Simulation summary

rev-vdW-DF2 run on Pd2AuIn [P4/mmm, no. 123] finished: DOS within ~0.4 eV of EF = 0.229 states/eV per atom
TASK run on PtS2Cl2 [C2/m, no. 12] finished: calculated minimum direct energy gap = 0.897 eV
r2SCAN run on UCo4B [P6/mmm], Y substituting for U (18-fold site), 1 in 6 (remark: doubtful) finished: DOS within ~0.4 eV of EF = 0.921 states/eV per atom, degree of spin polarisation around EF = -57.19 %, total spin magnetic moment of the cell = 10.92 μ_B, maximum spin magnetic moment on a single atom = 2.267 μ_B
PBEsol run on ZnCr2SnO6 [R3, no. 146], Cr_Sn^0, 40 atoms/cell (remark: doubtful) finished: calculated largest spacing between adjacent energy levels near the Fermi level = 0.912 eV
LDA run on Y8GaSb3Te4 [R-3m], neutral Te vacancy (site 2 of 2), 32-atom cell finished: DOS within ~0.4 eV of EF = 0.387 states/eV per atom
LDA run on HgTeSe2 [C2/m, no. 12], freestanding sheet, 5-layer finished: ionisation energy = 5.18 eV
r2SCAN run on MoCr4Ir [F-43m, no. 216], Mo_Ir^0, 24-atom host supercell, chemical potentials taken from the elemental phases finished: E_form = 0.92 eV
r2SCAN run on LaPdHg [P-62m, no. 189], (10-10)-oriented surface, film 6.7 angstroms in thickness finished: WF = 2.98 eV
LDA run on beta-cristobalite SiO2 [I-42d, no. 122], Ir_Si, dopant: Ir, 25% finished: total spin magnetic moment of the cell = 0.998 μ_B, maximum spin magnetic moment on a single atom = 0.583 μ_B
r2SCAN run on Sc9NbGe6 [P-6, no. 174], near configuration (remark: doubtful: the average over energy may be far from the value at the Fermi level itself, and can even change the other way) finished: DOS within ~0.4 eV of EF = 0.609 states/eV per atom
CAM-B3LYP run on BiSb5Se3Te6 [P3m1, no. 156], Se_Te^0 (site 5 of 6), 45 atoms/cell finished: calculated largest spacing between adjacent energy levels near the Fermi level = 2.932 eV, calculated electronic gap between occupied and empty levels = 2.932 eV
GAM run on CoNi3Ge2Si2 [Amm2], neutral H interstitial, 32-atom cell, from the pure elements (remark: doubtful: it includes the strain energy of another functional's geometry) finished: E_form = 0.61 eV
PET-OMAD-S+D3(BJ) (machine-learned potential) run on YAsTe [Pnma, no. 62], Bi_Te, site fraction 1/8 finished: substitution energy E_sub = 1.69 eV
r²SCAN+rVV10 run on K2TlInO4 [P2/m], Ga substituting for In, 1 in 4 finished: substitution energy E_sub = 0.08 eV
PBEsol+D3(BJ) run on BeCdSSe [P3m1, no. 156], V_Be^0, 36-atom host supercell, chemical potentials taken from the elemental phases (remark: doubtful: it includes the strain energy of another functional's geometry) finished: E_form = 1.88 eV
PBEsol+D3(BJ) run on Cu2CdO4 [I4_1/a, no. 88], Se_O, dopant: Se, 12.5% finished: calculated electronic gap between occupied and empty levels = 0.195 eV
r2SCAN run on GeBi4Te7 [P-3m1, no. 164], Si_Te (site 2 of 4), site fraction 1/21 (remark: doubtful: it includes the strain energy of another functional's geometry) finished: substitution energy E_sub = 2.75 eV
HSE06 run on Pt5InBi [P4/mmm, no. 123], Pt_Bi^0, 28 atoms/cell finished: DOS within ~0.4 eV of EF = 0.456 states/eV per atom
RPA@PBEsol run on Pd2CoNiGe2 [P-4m2, no. 115] (remark: doubtful: it includes the strain energy of another functional's geometry) finished: mixing energy relative to PdNiGe and PdCoGe in the P4/nmm structure = -10.76 meV/atom
rVV10 run on Ta2Pd [P4/nmm, no. 129] finished: formation energy from the elements = -0.24 eV/atom
B3LYP run on SrSn2Te3 [Pmc2_1, no. 26], Ar_i^0, 24 atoms/cell finished: calculated largest spacing between adjacent energy levels near the Fermi level = 1.345 eV, calculated electronic gap between occupied and empty levels = 1.345 eV
r2SCAN run on WRuNiSi3 [R3m], (11-20) surface, 7.8 Å film finished: DOS within ~0.2 eV of EF = 0.413 states/eV per atom
PBEsol run on TiPt, (110) surface slab, ~8 Å thick, outermost Pt replaced by Ni finished: WF = 4.04 eV
HISS run on HfTi2Sb, (001) surface slab, film thickness ~8 Å, plane indexed on the ordered lattice, Ta replacing the outermost Ti atoms finished: calculated VBM–CBM gap = 0.00 eV
r2SCAN run on In4Al3As6Sb [Cm] finished: calculated largest spacing between adjacent energy levels near the Fermi level = 0.538 eV, calculated electronic gap between occupied and empty levels = 0.538 eV
PBEsol run on TiNi2Al5 [I4/mmm], neutral Al vacancy (13-fold site), 32-atom cell, from the pure elements finished: E_form = 2.59 eV
HSE06 run on Hg7ZnTe8 [Pm, no. 6], As_Te (site 4 of 8), site fraction 1/16 finished: calculated electronic gap between occupied and empty levels = 0.000 eV
r²SCAN+SOC run on SnGe14C [P3m1], neutral Ge vacancy (site 11 of 14), 48-atom cell, from the pure elements (remark: doubtful: it includes the strain energy of another functional's geometry) finished: E_form = 2.77 eV
r²SCAN+SOC run on Pt3Te8 [R-3, no. 148], (0001)-oriented surface, film 7.2 angstroms in thickness (remark: doubtful: it includes the strain energy of another functional's geometry) finished: surface energy σ = 0.35 J/m^2
MACE-MPA-0 (machine-learned potential) run on MgYZn2In [F222] finished: Debye temperature from elastic constants = 282.7 K
HSE06 run on CaMoO4 [I41/amd], V substituting for Mo, 1 in 6 finished: substitution energy E_sub = 1.15 eV
PET-OMAD-S (machine-learned potential) run on Zr2Ta3Ge4 [P21/c], (010) surface, 13.9 Å film finished: surface energy σ = 2.22 J/m^2